Simulation summary

HSE06 run on V3TaTi2C4 (space group P-3m1), P = 12 GPa finished: calculated band gap = 0.00 eV
vdW-DF2 run on NiFeSe2 (space group Pnnm) finished: calculated band gap = 0.00 eV
HSE03 run on ZnRb2GeSe4 (space group P4/nbm) finished: calculated band gap = 2.18 eV
TASK run on ZrHf3S8 (space group R-3m) finished: calculated band gap = 1.67 eV
rMGGAC run on V3WC2N2 (space group P-6m2) finished: calculated band gap = 0.00 eV
rVV10 run on C7H9N (space group Fdd2), at 2 GPa finished: calculated band gap = 3.67 eV
HSE06 run on Fe9O10 (space group P-1) (remark: not the ground state; doubtful) finished: calculated band gap = 0.76 eV
optPBE-vdW run on ZnCdMg2O4 (space group P3m1) finished: calculated band gap = 0.85 eV